ZrTl₂TeO₆ (space group #146) | r2SCAN | bulk modulus B0: 32 GPa
NaNdGa4Se8 (space group Fddd) | r²SCAN+rVV10 | bulk modulus B0: 39 GPa
NbTiN₂ (space group #123) | r2SCAN | bulk modulus B0: 311 GPa
TiSi2O6 (space group Pbcn) | r2SCAN | bulk modulus B0: 135 GPa
BeZnMgTe₃ (space group #169) | r²SCAN+rVV10 | bulk modulus B0: 48 GPa
Ba₂Sr₃O₉ (space group #12) | r2SCAN | bulk modulus B0: 81 GPa
ordered Ge₀.₂Si₀.₈C (space group #4) | r²SCAN+rVV10 | bulk modulus B0: 223 GPa
Al₈Bi₂O₁₅ (space group #15) | r2SCAN | bulk modulus B0: 175 GPa
Li₂B₃C₃ (space group #193) | PBEsol | bulk modulus B0: 135 GPa
PrTlF₄ (space group #62) | r2SCAN | bulk modulus B0: 61 GPa
GaAu₂Sc (space group #63) | r2SCAN | bulk modulus B0: 116 GPa
W₄TiC₅ (space group #194) | r2SCAN | bulk modulus B0: 374 GPa
Al₂Co₄KAs₂ (space group #123) | r2SCAN | bulk modulus B0: 54 GPa
Re2O7 (space group R-3) | r2SCAN | bulk modulus B0: 13 GPa
Al₂Ni₃ (space group #139) | r2SCAN | bulk modulus B0: 184 GPa
SnAs2O5 (space group Pbcn) | r2SCAN | bulk modulus B0: 85 GPa